DFT results

According to r²SCAN+U, AgVF7 (No. 2) has an average volume per atom of 15.0 Å³ per atom.